formula & symmetry & case & theory & remark & result \\
\hline
the aqueous cleavage of the Si-N bond of Si(OH)3-NH2 (a cluster model of silicon nitride) by NH3 & - & 3 further explicit waters, etchant at 1 mol/L, associative path & PBE0-D3(BJ)/SMD//B3LYP-D4 & this method missed its lab check & Gibbs energy of the reactant complex relative to the separated reactants (25 °C) 7.2 kJ/mol; Gibbs energy of the first transition state relative to the separated reactants (Si-N forms, 25 °C) 49.3 kJ/mol; Gibbs energy of the intermediate relative to the separated reactants (adduct, 25 °C) 30.2 kJ/mol; Gibbs energy of the second transition state relative to the separated reactants (Si-N breaks, 25 °C) 50.4 kJ/mol; Gibbs energy of the product complex relative to the separated reactants (25 °C) 1.0 kJ/mol \\
bixbyite indium oxide & - & Te substitutional on O, total magnetic moment 1 μB for q = +3 and 0 μB for q = +2, metastable configuration at q = +3 & HISS & it has rearranged away from the named sites; one charge is never the lowest (negative U); such values missed their lab check & relaxation energy (charge +3, from the geometry of charge +2) 1.04 eV; relaxation energy (charge +2, from the geometry of charge +3) 1.21 eV \\
a-GaZnO (Ga:Zn = 1:2) & - & Zn atom (bonded to 5 O; to 4 O without the defect; 2.41 Å from the defect) at an O vacancy holding two H (charge +2; as one H on metal and a hydroxyl; the missing O was bonded to 4 Zn; nearest metals Zn at 1.8 Å, Zn at 1.9 Å, Zn at 2.1 Å, Zn at 2.4 Å and Zn at 3.4 Å) & r2SCAN & such values missed their lab check; a learned potential made the glass & quadrupole coupling C_Q of ⁶⁷Zn -15.2 MHz; field-gradient asymmetry η 0.42 \\
W(CO)6 adsorbed on Ge(100)-(2×1), with one H on each dimer atom & - & coverage 0.78 per nm², intact & RPBE-D3//r²SCAN+rVV10 & not checked against measurements & adsorption energy (negative if bound) -0.45 eV \\
a Ge dangling bond (backed by three Ge) with added OH near the interface of GeO2 on Ge(001) & - & 0.8 Å into the Ge from interface 1 & r2SCAN & one site in one model; the site was built around H, so may be tight; a lower structure may be missing; not checked against measurements & binding energy (positive if bound) relative to a free OH radical (charge 0 before and after) 3.53 eV; binding energy (positive if bound) relative to a free OH radical (Fermi level at the VBM of Ge) 3.39 eV; binding energy (positive if bound) relative to a free OH radical (Fermi level at mid-gap of Ge) 3.26 eV; binding energy (positive if bound) relative to a free OH radical (Fermi level at the CBM of Ge) 3.12 eV \\
gas-phase abstraction Ti(N(CH3)2)2Cl2 + H → Ti(N(CH3)2)2Cl + HCl & - & - & ωB97X-D3(BJ) & - & reaction entropy at 298 K and 1 bar 47.7 J/(mol K); zero-point contribution to the reaction enthalpy 11.1 kJ/mol \\
gaseous CoCp(PF3) & - & name: (cyclopentadienyl)(trifluorophosphine)cobalt & binary-encounter-Bethe (BEB) theory on G0W0 levels//ωB97X-D3(BJ) & not checked against measurements & peak total electron-impact ionization cross section 21.5 Å²; electron energy at the peak of the ionization cross section 92 eV \\
hydroxylated monoclinic HfO$_{2}$(001) surface (7.6 bridging OH/nm²) & - & surface O atom (bonded to 2 Hf, and to Si of the adsorbate; 0.1 Å below the adsorbate-free surface's top heavy atom) beside intact adsorbed SiCl4, adsorption density 0.95 nm⁻² & HSE06 ΔSCF on r²SCAN+rVV10 geometries & its lab check passed, but had no case like this & core-level O 1s binding energy (from the vacuum level of the adsorbate-free surface, calibrated to one measured line) 536.56 eV; core-level O 1s binding-energy shift (relative to the substrate's own line) 1.25 eV \\
substitutional W at the Ni site 4.3 Å below the Al-terminated NiAl(100) surface & - & - & rev-vdW-DF2 & - & height of W above the clean surface's top atoms -4.22 Å; displacement of W from the lattice site 0.08 Å; distance from W to the nearest Al 2.57 Å; distance from W to the nearest Ni 2.90 Å; Bader charge of W -2.68 e; largest displacement of a host atom 0.16 Å \\
(111) face of bare rhodium & - & ordered monolayer of the alkyne C12H5F17 (R-C≡CH → RCC* + ½ H2, R = 1H,1H,2H,2H-perfluorodecyl) & r²SCAN+rVV10 on rev-vdW-DF2 geometries & not checked against measurements; a small difference, which magnifies errors & reaction energy per added molecule (on going from 2.30 to 2.68 per nm², negative if favourable) -3.3 eV; reaction energy per added molecule (on going from 2.68 to 3.22 per nm², negative if favourable) -3.0 eV \\
breakdown of SiIN(CH$_{3}$)$_{2}$ already adsorbed on Si/Ti-terminated Ti$_{5}$Si$_{3}$(0001) into N(CH$_{3}$)$_{2}$* and SiI* & - & - & RPBE//rev-vdW-DF2 & the program warned about an electronic state & activation barrier from the adsorbed reactant 1.09 eV \\
Si(OH)3-NHSi(OH)3 + NH4⁺/HF2⁻ reaction in water (Si–N cleavage, silicon nitride cluster model) & - & 3 further explicit waters, etchant at 1 mol/L, its parts already together, an alternative to the lowest path found, associative path & r²SCAN-D4/SMD//B3LYP-D4 & this method missed its lab check; ωB97M-V's Si-N barriers are far below those from measured etch rates & Gibbs energy barrier at 25 °C (largest rise from the reactants or any minimum reached first) 38.3 kJ/mol \\
tetragonal P42/nmc HfO$_{2}$ co-doped with Y on 6.25% of cation sites and H on 3.12% of anion sites & - & cell and ions relaxed to zero stress, single Hf$_{30}$Y$_{2}$O$_{62}$H$_{2}$ SQS cell & r²SCAN+rVV10 & - & mean Born effective charge of Y 3.91 e; mean Born effective charge of Hf 5.25 e; mean Born effective charge of O -2.64 e; mean Born effective charge of H -0.95 e \\
non-crystalline SiO$_{2}$ having 1.4 free OH groups per nm² of surface & - & one impact of a neutral 25 eV Ne atom, incident along the normal, aimed at a point 0.1 Å from the highest Si atom, on a line that passes 1.28 Å from O at the top and 1.96 Å from H 0.1 Å above the top, slab at 0 K, depths below the host's highest atom, negative above it & r²SCAN molecular dynamics & one trajectory, not a mean; a learned potential made the glass & distance from the projectile to its nearest atom (at 0.8 fs) 2.83 Å; distance from the projectile to its nearest atom (at 5.1 fs) 2.27 Å; distance from the projectile to its nearest atom (at 9.3 fs) 1.80 Å; distance from the projectile to its nearest atom (at 14 fs) 1.58 Å; distance from the projectile to its nearest atom (at 18.7 fs) 1.25 Å; distance from the projectile to its nearest atom (at 21.2 fs) 1.32 Å \\
amorphous sp² network of BN & - & reaction B-N + HBr → B-Br + H-N of one molecule with one B-N bond, for one representative 1.46 Å B–N bond, attacked B coordinated by 3 N, leaving N by 3 B, at 121° and 129° to the breaking bond & r²SCAN+rVV10 & the glass is a bond-switching model; the molecule splits at another bond first; the attacked bond doesn't fully break & zero-point correction to the reaction energy (from the free gas and the empty glass) 0.18 eV \\
rutile tin dioxide & P4$_{2}$/mnm, tetragonal & complex of an Al substitutional on Sn and a Ta substitutional on Sn, ground-state structure at each charge state q & DD-r²SCAN & not checked against measurements & transition level above valence band (+1/0) 1.01 eV; pressure coefficient of the transition level's height above the valence band (+1/0) -7 meV/GPa; pressure coefficient of the transition level's depth below the conduction band (+1/0) 61 meV/GPa \\
PtCl2(CO)2···SiHCl reactant complex on the gas-phase insertion pathway to Pt(SiHCl2)Cl(CO)2 & - & singlet & PBE0-D3(BJ)//ωB97X-D3(BJ) & not checked against measurements & enthalpy at 298 K relative to the separated reactants -64.1 kJ/mol \\
the gas-phase ligand exchange Rh(C2H4)2(acac) + AlCl3 → Rh(C2H4)2Cl + Al(acac)Cl2 & - & acac: acetylacetonate & ωB97M-V//ωB97X-D3(BJ) & - & Eckart tunneling factor at the highest transition state (100 °C) 1; Eckart tunneling factor at the highest transition state (200 °C) 1; Eckart tunneling factor at the highest transition state (300 °C) 1; Eckart tunneling factor at the highest transition state (400 °C) 1 \\
aqueous Zr-O scission with OH⁻ as the etching species (Zr(OH)$_{3}$-OZr(OH)$_{3}$ cluster for ZrO$_{2}$) & - & 1 extra explicit H2O, etchant concentration 1 mol/L, hydrolytic mechanism & PBE0-D3(BJ)/SMD//B3LYP-D4 & this method missed its lab check; includes the metal's uptake of water; the metal may hold too few waters; with so few waters the separated reactants lie too high, so the etchant seems too reactive; forms with a further bridge, which can be much lower, were left out & Gibbs energy of the reactant complex relative to the separated reactants (25 °C) -79.8 kJ/mol; Gibbs energy of the transition state relative to the separated reactants (Zr-O breaks, 25 °C) -30.0 kJ/mol; Gibbs energy of the product complex relative to the separated reactants (25 °C) -35.7 kJ/mol \\
free-standing β-Ga$_{2}$O$_{3}$ (100) slab (C2/m phase) with 6 cation layers & - & indexed on a 12.2 × 3.0 × 5.8 Å cell, 2×1 cell, bare, doped with 2 N for O and 1 O vacancy per 35 Å² cell, dopants in the second cation layer & r²SCAN+rVV10 & not checked against measurements; the k-mesh can miss a band edge & ionisation energy (face near the dopants) 5.94 eV; ionisation energy (far face) 7.13 eV; electron affinity (face near the dopants) 3.99 eV; electron affinity (far face) 5.18 eV; computed band gap (counting any surface states) 1.95 eV \\
a-GaZnO (Ga:Zn = 1:1) & - & Ga atom (bonded to 4 O; 3.04 Å from the defect) at interstitial H (charge -1; as a hydroxyl; nearest metals Ga at 2.3 Å, Zn at 2.4 Å, Zn at 2.6 Å, Zn at 2.7 Å and Zn at 2.9 Å) & r2SCAN & not checked against measurements; a learned potential made the glass; metals trap two of the electrons; without the cell's charged background, about 0.2 eV higher per unit of positive charge; with the core hole its sign may differ & initial-state Ga 1s binding-energy shift (relative to its element's mean in the defect-free film) 0.04 eV; initial-state Ga 1s binding-energy shift (relative to the same atom without the defect) -0.39 eV \\
otherwise H-covered cubic SiC(001)-2×1 (3C polytype) & - & reaction Cl* + H* → HCl(g) (recombinative desorption) at the two atoms of one dimer (Si-Cl and Si-H), A = 1.52 nm² per surface cell & r²SCAN+rVV10 & not checked against measurements & reaction energy (to the separated products) 3.99 eV \\
fluorinated m-ZrO$_{2}$($\bar{1}$11) with 18.0 F/nm² & - & ligand transfer F* + TiCl4 → Cl* + TiFCl3, which hands Cl to a top Zr atom (originally bonded to 5 F and 3 O; already with 2 Cl in place of as many F), surface area of 1.33 nm² per cell & r²SCAN+rVV10 & this method missed its lab check on barriers; a lower path may exist; other bonds change too; the products lie above the transition state; the saddle covers only part of the step; the starting surface has a lower form; the surface is metastable, as it has a lower form & transition-state energy (relative to the separated reactants) -0.37 eV \\
rutile TiO2 & P42/mnm & Y on Ti's site, charge 0, spin 1/2, about C1 symmetry, nucleus: O with 3 Ti at 1.95 to 1.99 Å, 2.73 Å from the atom with the most spin & PBEsol on HSE06 geometries & the sign means little, as η is near 1 & quadrupole coupling eQVzz/h of ¹⁷O 0.90 MHz \\
near-interface Si dangling bond (3 × N back bonds) with SH added, Si$_{3}$N$_{4}$ on polar GaN faces & - & interface 2 between GaN (N face, (000$\bar{1}$)) and amorphous Si$_{3}$N$_{4}$, 1.0 Å into the Si$_{3}$N$_{4}$ & HISS & one site in one model; the site was built around H, so may be tight; a lower structure may be missing; the passivant also bonds to other atoms; the passivant doesn't stay bonded at the defect; the defect moves or rebonds away from this site; not checked against measurements & binding energy (positive if bound) relative to a free SH radical (Fermi level at mid-gap of GaN) 2.81 eV \\
HfZrO$_{4}$ (HZO) & Pc, monoclinic & complex of a W substitutional on Hf and an O self-interstitial, polar orthorhombic phase, Hf and Zr in alternate (001) planes, charge -2, spin 1, about C1 symmetry, nucleus: O with 3 Zr at 2.07 to 2.87 Å, 1 Hf at 2.08 Å and 2 O at 2.29 to 2.37 Å, part of the defect, 3.17 Å from the atom with the most spin & DD-PBE0 on HSE06 geometries & - & isotropic ¹⁷O hyperfine coupling a 0.17 MHz; axial ¹⁷O hyperfine coupling b (A∥ = a + 2b) -0.26 MHz; quadrupole coupling eQVzz/h of ¹⁷O 1.78 MHz; net spin on the atom (in its Voronoi cell) 0.005 electrons \\
initially bare Si$_{0.5}$Ge$_{0.5}$(100)-p(2×2) with buckled dimers after adsorption of 4.9 H per nm² & - & surface area of 1.23 nm² per cell & r²SCAN+rVV10 & one random arrangement of the alloy & mean Bader charge (added H bonded to 1 Si) -0.67 e; mean H-Si bond length (added H bonded to 1 Si) 1.493 Å \\
amorphous oxide with a metal composition of In:Ga:Zn = 2:1:2 & - & In atom (with a share of the trapped electrons; neighbours O at 2.11, 2.23, 2.24, 2.25 and 2.41 Å; nearest metal In at 2.93 Å; 1.97 Å from the defect) at an O vacancy (charge 0; the missing O was bonded to 2 In and 1 Ga; nearest metals In at 1.5 Å, In at 2.0 Å, Ga at 2.1 Å, Ga at 3.2 Å and Zn at 3.4 Å) & LAK on r²SCAN geometries & such values missed their lab check, which had only other elements; a learned potential made the glass & quadrupole coupling C_Q of ¹¹⁵In 211 MHz; field-gradient asymmetry η 0.49 \\
amorphous oxide with a metal composition of In:Ga:Zn = 3:2:1 & - & O atom (bonded to 1 In and 2 Ga; 2.36 Å from the defect) at an O vacancy (charge +2; the missing O was bonded to 1 In and 2 Ga; nearest metals Ga at 1.7 Å, In at 2.4 Å, Ga at 2.9 Å, Ga at 3.0 Å and In at 3.4 Å) & r2SCAN & such values missed their lab check; a learned potential made the glass; includes a lasting rearrangement of the glass & quadrupole coupling C_Q of ¹⁷O 4.93 MHz; field-gradient asymmetry η 0.57 \\
Al3Sc & Pm-3m & Be migration by the vacancy mechanism, on Al's site, paired with a vacancy of Al & r2SCAN & - & Bader charge of Be (in the lowest state) -0.02 e; magnetic moment of Be (in the lowest state) 0 μB; relaxation volume (in the lowest state) -6.2 Å³; shortest Be-Al distance (in the lowest state) 2.83 Å; shortest Be-Sc distance (in the lowest state) 2.86 Å \\
gaseous Ni(vtms)(CO)3 & - & name: tricarbonyl(vinyltrimethylsilane)nickel & r²SCAN-D4//ωB97X-D3(BJ) & not checked against measurements; the double hybrid and the other functionals disagree & vertical ionization energy 8.09 eV; adiabatic ionization energy 8.01 eV; adiabatic electron affinity (the anion is rearranged) 0.63 eV; anion vertical detachment energy (the anion is rearranged) 1.48 eV \\
Ni$_{2}$Al$_{3}$ & P$\bar{3}$m1, trigonal & vacancy-assisted Sb migration, starting from an Sb_Ni–V_Ni pair, whose minimum-energy arrangement puts Sb on the Al sublattice & RPBE on r²SCAN geometries & the same calculation in r2SCAN missed its lab check; may not be converged with the cell's size; an upper bound & activation energy of diffusion at a fixed vacancy concentration 1.03 eV \\